Calculated properties

- amorphous In-Ga-Zn oxide (In:Ga:Zn = 1:1:4), Zn atom (bonded to 4 O; to 5 O without the defect; 2.70 Å from the defect) at an O vacancy (charge +2; the missing O was bonded to 1 In and 3 Zn; nearest metals In at 1.6 Å, Zn at 2.5 Å, Zn at 2.5 Å, Zn at 2.7 Å and Ga at 3.0 Å): DFT (r2SCAN) (remark: such values missed their lab check; a learned potential made the glass) C_Q(⁶⁷Zn) 23.8 MHz, asymmetry parameter η of the electric field gradient tensor 0.81
- a-In-Zn-O (cation ratio In:Zn = 1:5), O atom (bonded to 3 In and 1 Zn; 3.58 Å from the defect) at interstitial H (charge -1; as H on metal; nearest metals Zn at 1.7 Å, Zn at 1.9 Å, In at 2.5 Å, Zn at 2.6 Å and Zn at 2.7 Å): LAK on r2SCAN geometries (remark: such values missed their lab check; a learned potential made the glass; usually not the lowest form at this charge) ¹⁷O QCC (C_Q) 2.79 MHz
- near-interface oxygen vacancy in a-ZrO2/a-SiO2, 5.6 Å into the amorphous ZrO2 from interface 1, at a site bonded to 3 Zr: hybrid DFT (HSE06) (remark: one site in one model; a lower structure may be missing; this method missed its lab check) defect effective U parameter centered on charge state +1 0.43 eV
- O-loss channel forming Re(NH2)⁻ in DEA to gaseous ReO(NH2): CCSD(T)//ωB97X-D3(BJ) (remark: not checked against measurements; some of this molecule's thresholds have a large triples correction; a structure keeps a stray imaginary mode) 0 K thermochemical limit for the reaction 5.92 eV
- C54 TiSi2(001) / 4 atomic planes of bcc Ta(110) / C54 TiSi2(001) junction, listed from the bottom up, matched at 4:10:4 surface cells, strained by up to 1.2%, each crystal's close-packed rows turned from the last one's by 4° then 4°, with a the shortest axis and c the longest: DFT (r2SCAN) (remark: an idealized interface) interlayer spacing (between the Ta and the upper TiSi2) 2.23 Å, shortest Ta–Si bond length across the Ta/top TiSi2 interface 2.62 Å, shortest Ta–Ti bond length across the Ta/top TiSi2 interface 2.76 Å
- gas-phase dissociative electron attachment e⁻ + InMe(SMe) → In(SMe) + CH3⁻: B2GP-PLYP-D3(BJ)//ωB97X-D3(BJ) (remark: not checked against measurements) 0 K thermochemical limit for the reaction 0.82 eV
- tetragonal (P42/nmc) Hf0.5Zr0.5O2:Y with Y at a cation-site fraction of 6.25% and compensating V_O at an O-site fraction of 1.56%, clamped to the polar phase's (111) plane at -3% biaxial strain, in its own lowest orientation, one quasi-random Hf15Zr15Y2O63 cell: DFT (LDA) (remark: not checked against measurements; the tetragonal cell is distorted, and is tetragonal only on average) orientationally averaged ε∞ 5.26
- SiC (F-43m, #216), nitrogen replacing silicon at the intrinsic stacking fault on the (111) plane, charge +1: HSE06 on r2SCAN geometries (VASP) (remark: not checked against measurements; uncertain by about 0.01 eV from the potential step across the fault) dopant segregation energy at the site closest to the fault plane, taken from the side of the polar fault with the lower dopant energy, negative values meaning segregation is favored 0.133 eV, dopant segregation energy at the most favorable site near the fault, taken from the side of the polar fault with the lower dopant energy, negative values meaning segregation is favored -0.006 eV
- gaseous MgCp2(py), py: pyridine: PBE0-D3(BJ) dipole moment 6.48 D, highest occupied molecular orbital (HOMO) energy -5.50 eV, calculated E_gap (HOMO-LUMO) 3.68 eV, E_ZPVE 676.7 kJ mol⁻¹, entropy at 298 K and standard pressure 527 J/(mol K), harmonic frequency of the strongest IR band 783 cm^-1
- amorphous Si3N4 with 4.3 NH2 and 4.3 NH per nm², reaction [C2H3O2]* + Hf(NEtMe)4 → NEtMe* + [C2H3O2]Hf(NEtMe)3 (Hf(NEtMe)4 = tetrakis(ethylmethylamido)hafnium) at a full inhibitor layer of acetic acid (bound by AcOH + NH2* → C2H3O2* + NH3; 4.3 per nm²), less one molecule per cell,, 1.16 nm² cell: HSE06-D3(BJ)//r2SCAN+rVV10 (remark: not checked against measurements; its edge-sharing tetrahedra may be unusually reactive; one patch of a glass that a learned potential made; the slab has a lower form) E(adsorbed products) − E(separated reactants) -1.65 eV, overall energy change of reaction from isolated reactants to isolated products -0.68 eV
- (-111)-oriented monoclinic HfO2 after surface hydroxylation (2.3 × 10¹⁴ terminal and 2.3 × 10¹⁴ bridging OH groups/cm²), C atom (bonded to 2 H and 2 C; one of 2 alike) of intact adsorbed BuOH, coverage 0.76 per nm²: PBEsol ΔSCF on r2SCAN+rVV10 geometries (remark: its lab check passed, but had no case like this) binding energy Eb of the carbon 1s level with respect to the vacuum level of the surface without adsorbates (calibrated to one measured line) 290.47 eV
- (314) twin boundary in C11b MoSi2: PBEsol + Landauer transport (remark: the same calculation in r2SCAN missed its lab check on pure metals' clean boundaries; sensitive to the cell, as the crystal has few channels) AR 11.8 fΩ m², mean probability of electron backscattering at the interface 63.0 %, Landauer–Büttiker conductance per unit area 0.05323 ×10¹⁵ S/m²